1. monoclinic Pd4Au3Bi2 (space group C2/m): r2SCAN meta-GGA mean interband ε2 from 800 to 2500 nm 36
2. cubic CsPaPo3 (space group Pm-3m): r²SCAN+rVV10 theoretical least direct gap 0.39 eV, theoretical band gap with spin-orbit coupling 0.00 eV
3. LaMg8Ag4 (space group I4/mmm): r2SCAN meta-GGA (remark: metallic, and in good metals electrons carry most of the heat) bulk over shear modulus 2.48, longitudinal sound speed 4.31 km/s, transverse sound speed 2.20 km/s, mean sound speed 2.47 km/s, Debye temperature 266 K, minimum lattice thermal conductivity 0.63 W/(m K)
4. cubic Hf3Ni3As4 (space group I-43d): r2SCAN meta-GGA mean electron mass 0.61 electron masses